- C2N2Te3 (Pnma): r2SCAN+D3(BJ) bulk modulus B 12 GPa
- NbPtS2Se2 (Cm): BEEF-vdW N(E) within ~0.2 eV of E_F 0.575 states/eV per atom
- MnCo3 (P-6m2), lattice fixed to that of WCo3: PBEsol+DMFT long-time d-shell moment in the paramagnet (maximum over sites) 3.018 Bohr magnetons, largest instantaneous d-shell magnetic moment 3.348 Bohr magnetons
- SnCdTeSe (P4/mmm), pressurized to 3 GPa: r2SCAN calculated energy gap 0.00 eV